strontium gallium tantalate [I4/m, No. 87] | r2SCAN with the gap of HSE06, with independent particles | imaginary refractive index k of the film at 193 nm: 0.61 | real part of the film's complex refractive index at 193 nm: 3.04
Lu2Ir5InB2 [P4/mbm] | r2SCAN, with independent particles | imaginary refractive index k of the film at 193 nm: 2.11 | real part of the film's complex refractive index at 193 nm: 2.38 | layer thickness d (OD = 3, λ = 193 nm): 49 nm
Fe5Ni3 [Cmmm, No. 65] | r2SCAN, with independent particles | imaginary refractive index k of the film at 193 nm: 1.58 | real part of the film's complex refractive index at 193 nm: 1.02
Zn5In18AlO5N19 [Pm, No. 6] | r2SCAN+rVV10 with the gap of HSE06, with independent particles | imaginary refractive index k of the film at 193 nm: 1.13 | real part of the film's complex refractive index at 193 nm: 2.22
CdZn2TeIBr3 [P3m1, No. 156] | r2SCAN, with independent particles | imaginary refractive index k of the film at 193 nm: 1.34 | real part of the film's complex refractive index at 193 nm: 2.05
ZnAs2Cl2 [P-3m1, No. 164] | r2SCAN with the gap of HSE06, with independent particles | imaginary refractive index k of the film at 193 nm: 1.43 | real part of the film's complex refractive index at 193 nm: 1.81
Ba2OS [Pmmn] | r2SCAN+rVV10 with the gap of HSE06, with independent particles | imaginary refractive index k of the film at 193 nm: 0.99 | real part of the film's complex refractive index at 193 nm: 2.44
Zn2TiSnN4 [Pmn21, No. 31] | r2SCAN with the gap of HSE06, with independent particles | imaginary refractive index k of the film at 193 nm: 1.99 | real part of the film's complex refractive index at 193 nm: 2.59